| Formula | Symmetry | Case | Method | Result |
|---|---|---|---|---|
| PtAl | P213 | free-standing 0.48 nm diameter [100] nanowire, 6 atoms per repeat, as Al3Pt3 | r²SCAN | proportion of bulk bonds up to 3.12 Å long missing from the unrelaxed as-cut structure 56 %; fraction of atoms with CN < CN_bulk in the ideal bulk-truncated structure 100 % |
| hexagonal Ru | P6₃/mmc | free-standing wire, 0.47 nm across and running along [10-10],, 6 atoms per period | r²SCAN | proportion of bulk bonds up to 3.17 Å long missing from the unrelaxed as-cut structure 53 %; fraction of atoms with CN < CN_bulk in the ideal bulk-truncated structure 100 % |
| Mo2N | I41/amd | free-standing 0.57 nm diameter [100] nanowire, 9 atoms per repeat, as Mo6N3 | r²SCAN | proportion of bulk bonds up to 2.51 Å long missing from the unrelaxed as-cut structure 28 %; fraction of atoms with CN < CN_bulk in the ideal bulk-truncated structure 78 % |
| Al3Sc | Pm-3m | free-standing 0.78 nm diameter [111] nanowire, 20 atoms per repeat, as Al15Sc5 | r²SCAN | proportion of bulk bonds up to 3.47 Å long missing from the unrelaxed as-cut structure 37 %; fraction of atoms with CN < CN_bulk in the ideal bulk-truncated structure 90 % |
| TiN | Fm-3m | free-standing 0.75 nm diameter [110] nanowire, 14 atoms per repeat, as Ti7N7 | r²SCAN | proportion of bulk bonds up to 2.54 Å long missing from the unrelaxed as-cut structure 26 %; fraction of atoms with CN < CN_bulk in the ideal bulk-truncated structure 79 % |
| tetragonal MoSi₂ | I4/mmm | free-standing wire, 0.63 nm across and running along [001],, 18 atoms per unit cell, composition Mo₆Si₁₂ | r²SCAN | proportion of bulk bonds up to 3.13 Å long missing from the unrelaxed as-cut structure 33 %; fraction of atoms with CN < CN_bulk in the ideal bulk-truncated structure 100 % |
| cubic Mo | Im-3m | free-standing wire, 0.44 nm across and running along [100],, 3 atoms per period | r²SCAN | proportion of bulk bonds up to 3.28 Å long missing from the unrelaxed as-cut structure 62 %; fraction of atoms with CN < CN_bulk in the ideal bulk-truncated structure 100 % |
| orthorhombic IrSi | Pnma | free-standing wire, 0.74 nm across and running along [010],, 10 atoms per unit cell, composition Ir₅Si₅ | r²SCAN | proportion of bulk bonds up to 2.89 Å long missing from the unrelaxed as-cut structure 32 %; fraction of atoms with CN < CN_bulk in the ideal bulk-truncated structure 80 % |